First-principles data

r2SCAN+rVV10 run on Bi3Au2Sr [#12] finished: DOS at the Fermi level (SOC included) = 0.50 per eV per atom
r2SCAN run on Fr2AlTe3O12 [R-3m] finished: DOS at the Fermi level (SOC included) = 0.31 per eV per atom
r2SCAN run on Sn16Rh4Ba3 [#139] finished: DOS at the Fermi level (SOC included) = 0.41 per eV per atom
r2SCAN run on AlAu2La6 [#71] finished: DOS at the Fermi level (SOC included) = 1.13 per eV per atom
r2SCAN run on Hf2TiPd4As4 [Pm] finished: DOS at the Fermi level (SOC included) = 0.13 per eV per atom
r2SCAN run on BiInTi6 [#200] finished: DOS at the Fermi level (SOC included) = 0.69 per eV per atom
r2SCAN run on CrTaB2 [#38] finished: DOS at the Fermi level (SOC included) = 0.51 per eV per atom, atomization energy per atom with SOC = 6.42 eV atom⁻¹
r2SCAN run on Al2AuPd3 [#11] finished: DOS at the Fermi level (SOC included) = 0.22 per eV per atom
r2SCAN run on Mg4NiSb [Immm] finished: DOS at the Fermi level (SOC included) = 0.42 per eV per atom
r2SCAN run on YPd2Sn [Fm-3m] finished: DOS at the Fermi level (SOC included) = 0.46 per eV per atom
r2SCAN run on PtNiFeTa [#47] finished: DOS at the Fermi level (SOC included) = 0.72 per eV per atom, atomization energy per atom with SOC = 5.81 eV atom⁻¹
r2SCAN run on Hf6InGa [P4/mmm] finished: DOS at the Fermi level (SOC included) = 0.71 per eV per atom
r2SCAN run on InCa2SbN [#123] finished: DOS at the Fermi level (SOC included) = 0.16 per eV per atom
r2SCAN run on ZnPt2Zr [#225] finished: DOS at the Fermi level (SOC included) = 0.46 per eV per atom, atomization energy per atom with SOC = 5.21 eV atom⁻¹
r2SCAN run on Sn2PtSc6 [#189] finished: DOS at the Fermi level (SOC included) = 0.73 per eV per atom
r2SCAN run on TaNb3Ru2 [Cmmm] finished: DOS at the Fermi level (SOC included) = 0.45 per eV per atom, atomization energy per atom with SOC = 6.71 eV atom⁻¹